Simulation summary

At the GGA-PBE level, BaO9SnSr2Ti2 (P3m1, trigonal) shows a conduction-band effective mass of 1.26 m₀.

According to GGA-PBEsol, ordered Si1.5Ge1.5N4 (R3, rhombohedral) has a conduction-band effective mass of 0.35 m₀.

At the GGA-PBEsol level, AlO3Sc (Cm, monoclinic) (-1.2% uniaxial strain parallel to [001]) shows a conduction-band effective mass of 0.70 m₀.

At the GLLB-SC level, AgBiK2 (Cmcm, orthorhombic) (+1.5% uniaxial strain parallel to [100]) shows a conduction-band effective mass of 0.21 m₀.

According to r²SCAN, a 2D form of ordered MoS0.5Se1.5 (ε_biax = +1.6% in plane) has a conduction-band effective mass of 0.44 m₀.

According to AM05, Br2MgP2Y2 (R3m, rhombohedral) has a conduction-band effective mass of 0.39 m₀.

According to GGA-PBEsol, AlCsO4Si (P1, triclinic) has a conduction-band effective mass of 0.43 m₀.

At the PBE+D3 level, PbTe2Zn (P3m1, trigonal) shows a conduction-band effective mass of 0.29 m₀.

At the revTPSS level, CaHf2O6Sr (P4/mmm, tetragonal) shows a conduction-band effective mass of 0.48 m₀.

According to r²SCAN, GaInO3 (R3m, rhombohedral) has a conduction-band effective mass of 0.16 m₀.

At the GGA-PBE level, ordered AlP0.6As0.4 (R3m, rhombohedral) shows a conduction-band effective mass of 0.33 m₀.

According to GGA-PBE, LiOTeY (P3m1, trigonal) has a conduction-band effective mass of 0.90 m₀.

At the GGA-PBEsol level, CdMgO7V2 (C2, monoclinic) shows a conduction-band effective mass of 2.28 m₀.

According to vdW-DF-cx, Na2CdSnTe4 (I-42m) (remark: doubtful: the gap is so narrow that the bands may be inverted) has a conduction-band effective mass of 0.21 m₀.

At the GGA-PBE level, Mg2Se3TeZn2 (P3m1, trigonal) shows a conduction-band effective mass of 0.13 m₀.

At the SCAN level, ordered MoSe0.25Te1.75 (Pm, monoclinic) (-2.4% equibiaxial strain in (001)) (remark: doubtful) shows a conduction-band effective mass of 0.43 m₀.